Calculated properties

Ba2FeO2F2 (I4/mmm), on the lattice of Sr2FeO2F2 | PBEsol+DMFT | theoretical band gap 1.75 eV
NaSr2SbO (P4/mmm) | DFT-HSE06 | volume 24.7 Å³ per atom
Li2N3Br (P4/mbm) | mBEEF | theoretical band gap 4.05 eV
CaCd3O4 (Cmmm) | DFT-HSE06 | theoretical band gap 1.59 eV
Ta2CSi (Pmn21) | DFT-PBEsol | formation energy -0.42 eV per atom
Cs2SiCl5I (I4mm) | PBEsol+D3 | theoretical band gap 1.96 eV
antiperovskite Sr3PbO (Pm-3m) | PET-OMAD-S (machine-learned potential) (remark: without LO-TO splitting) | highest zone-center phonon frequency 242 cm⁻¹
La2InGaO6 (R-3) | PBE0 | theoretical band gap 5.76 eV
chalcopyrite-type CuPN2 | PET-OMAD-S (machine-learned potential) | formation energy -0.29 eV per atom
La2SbO2 (I4/mmm) | DFT-PBEsol | density of states within about 0.2 eV of the Fermi level 0.171 states/eV per atom
BaSr3Zn2 (P4mm), under uniaxial strain of +1% in the [001] direction | DFT-HSE06 (remark: without LO-TO splitting) | highest zone-center phonon frequency 108 cm⁻¹
Ge5Si3 (R3m), under uniaxial strain of +2.4% in the [11-20] direction | HSEsol | theoretical band gap 0.73 eV
In2Ga2As3Sb (P3m1) | r²SCAN50 (remark: doubtful) | theoretical smallest direct gap 1.538 eV
TiTaNbIr (F-43m), -0.5% biaxial strain in the (001) plane | DFT (LDA) | theoretical band gap 0.00 eV
CaCuSb (P63/mmc), on the lattice of CaCuAs | AM05 | density of states within about 0.2 eV of the Fermi level 0.197 states/eV per atom
ScCuSSe (P3m1) | MS1 | mean electron effective mass 0.92 electron masses